DFT results

With r²SCAN+rVV10, we obtain for (Na, F) co-substituted perovskite CaTiO3 (1 Na on Ca sites and 1 F on O sites per 8 formula units) (lowest arrangement found, stress-free, space group Pm) (remark: not checked against measurements) a largest deviation of O from its ideal lattice site of 0.56 angstrom and a largest deviation of F from its ideal lattice site of 0.50 angstrom. With r²SCAN+rVV10, we obtain for Nb-doped KTaO3 perovskite (4 Nb replacing Ta per 8 f.u.) (one quasi-random cell, stress-free, space group Cc) (remark: not checked against measurements) a largest deviation of O from its ideal lattice site of 0.01 angstrom.